Simulation summary

Compound  Case  Theory  Remark  Result
gaseous TiCp(OH)  name: (cyclopentadienyl)(hydroxo)titanium  binary-encounter-Bethe (BEB) theory on G0W0 levels//ωB97X-D3(BJ)  not checked against measurements  maximum total ionisation cross section by electron impact 18.7 Å²; electron impact energy at maximum σ_ion 74 eV
gaseous SbCl3(PH3)  name: trichloro(phosphine)antimony  binary-encounter-Bethe (BEB) theory on G0W0 levels//ωB97X-D3(BJ)  this method missed its lab check  maximum total ionisation cross section by electron impact 20.1 Å²
gaseous IrCp(CO)2  name: dicarbonyl(cyclopentadienyl)iridium  binary-encounter-Bethe (BEB) theory on G0W0 levels//ωB97X-D3(BJ)  not checked against measurements  maximum total ionisation cross section by electron impact 24.4 Å²; electron impact energy at maximum σ_ion 77 eV
gaseous ScPhCl2  name: dichloro(phenyl)scandium  binary-encounter-Bethe (BEB) theory on Hartree-Fock orbitals with an ωB97M-V threshold  not checked against measurements  maximum total ionisation cross section by electron impact 21.2 Å²; electron impact energy at maximum σ_ion 72 eV
gaseous B(CH2Ph)Cl2  name: (benzyl)dichloroborane  binary-encounter-Bethe (BEB) theory on G0W0 levels//ωB97X-D3(BJ)  this method missed its lab check  maximum total ionisation cross section by electron impact 25.1 Å²
gaseous BuPO3H2  name: butylphosphonic acid  binary-encounter-Bethe (BEB) theory on G0W0 levels//ωB97X-D3(BJ)  this method missed its lab check  maximum total ionisation cross section by electron impact 19.5 Å²
gaseous SnF4(thf)  name: tetrafluoro(tetrahydrofuran)tin  binary-encounter-Bethe (BEB) theory on G0W0 levels//ωB97X-D3(BJ)  this method missed its lab check  maximum total ionisation cross section by electron impact 19.0 Å²
gaseous SiBr(OMe)  name: bromo(methoxo)silicon  binary-encounter-Bethe (BEB) theory on G0W0 levels//ωB97X-D3(BJ)  this method missed its lab check  maximum total ionisation cross section by electron impact 12.3 Å²
gaseous SiFClI  name: chlorofluoroiodosilyl radical  binary-encounter-Bethe (BEB) theory on Hartree-Fock orbitals with an ωB97M-V threshold  this method missed its lab check  maximum total ionisation cross section by electron impact 11.3 Å²
gaseous AlH2(NMe3)  name: dihydrido(trimethylamine)aluminium  binary-encounter-Bethe (BEB) theory on Hartree-Fock orbitals with an ωB97M-V threshold  this method missed its lab check  maximum total ionisation cross section by electron impact 14.6 Å²
gaseous As(SiH3)2  name: bis(silyl)arsenic  binary-encounter-Bethe (BEB) theory on G0W0 levels//ωB97X-D3(BJ)  this method missed its lab check  maximum total ionisation cross section by electron impact 14.0 Å²
gaseous Hthd  name: 2,2,6,6-tetramethyl-3,5-heptanedione (enol)  binary-encounter-Bethe (BEB) theory on G0W0 levels//ωB97X-D3(BJ)  this method missed its lab check  maximum total ionisation cross section by electron impact 32.8 Å²
gaseous OsO2Cl2  name: dichlorodioxoosmium  binary-encounter-Bethe (BEB) theory on G0W0 levels//ωB97X-D3(BJ)  not checked against measurements  maximum total ionisation cross section by electron impact 14.2 Å²; electron impact energy at maximum σ_ion 80 eV
gaseous Al2Me6  name: trimethylaluminium dimer  binary-encounter-Bethe (BEB) theory on G0W0 levels//ωB97X-D3(BJ)  this method missed its lab check  maximum total ionisation cross section by electron impact 26.0 Å²
gaseous Zn(GeH3)Cl  name: chloro(germyl)zinc  binary-encounter-Bethe (BEB) theory on Hartree-Fock orbitals with an ωB97M-V threshold  this method missed its lab check  maximum total ionisation cross section by electron impact 10.4 Å²
gaseous ZnCl2(NCMe)  name: (acetonitrile)dichlorozinc  binary-encounter-Bethe (BEB) theory on Hartree-Fock orbitals with an ωB97M-V threshold  this method missed its lab check  maximum total ionisation cross section by electron impact 14.9 Å²
gaseous Co(MeCp)  name: (methylcyclopentadienyl)cobalt  binary-encounter-Bethe (BEB) theory on G0W0 levels//ωB97X-D3(BJ)  not checked against measurements  maximum total ionisation cross section by electron impact 20.4 Å²; electron impact energy at maximum σ_ion 78 eV
gaseous Al(CF3)2  name: bis(trifluoromethyl)aluminium  binary-encounter-Bethe (BEB) theory on G0W0 levels//ωB97X-D3(BJ)  this method missed its lab check  maximum total ionisation cross section by electron impact 12.8 Å²
gaseous Cp  name: cyclopentadienyl radical  binary-encounter-Bethe (BEB) theory on G0W0 levels//ωB97X-D3(BJ)  this method missed its lab check  maximum total ionisation cross section by electron impact 12.0 Å²
gaseous BCl3(OMe2)  name: trichloro(dimethyl ether)boron  binary-encounter-Bethe (BEB) theory on G0W0 levels//ωB97X-D3(BJ)  this method missed its lab check  maximum total ionisation cross section by electron impact 19.9 Å²
gaseous TiCl4(CO)  name: carbonyltetrachlorotitanium  binary-encounter-Bethe (BEB) theory on G0W0 levels//ωB97X-D3(BJ)  not checked against measurements  maximum total ionisation cross section by electron impact 19.5 Å²; electron impact energy at maximum σ_ion 74 eV
gaseous IF2  name: iodine difluoride  binary-encounter-Bethe (BEB) theory on G0W0 levels//ωB97X-D3(BJ)  this method missed its lab check  maximum total ionisation cross section by electron impact 6.86 Å²
gaseous P(OEt)3  name: triethoxyphosphine  binary-encounter-Bethe (BEB) theory on Hartree-Fock orbitals with an ωB97M-V threshold  this method missed its lab check  maximum total ionisation cross section by electron impact 22.7 Å²
gaseous MoF2Cl2  name: dichlorodifluoromolybdenum  binary-encounter-Bethe (BEB) theory on G0W0 levels//ωB97X-D3(BJ)  not checked against measurements  maximum total ionisation cross section by electron impact 13.3 Å²; electron impact energy at maximum σ_ion 84 eV
gaseous TiF2Cl2  name: dichlorodifluorotitanium  binary-encounter-Bethe (BEB) theory on G0W0 levels//ωB97X-D3(BJ)  not checked against measurements  maximum total ionisation cross section by electron impact 11.7 Å²; electron impact energy at maximum σ_ion 86 eV
gaseous GaH2(AsH3)  name: (arsine)dihydridogallium  binary-encounter-Bethe (BEB) theory on G0W0 levels//ωB97X-D3(BJ)  this method missed its lab check  maximum total ionisation cross section by electron impact 10.1 Å²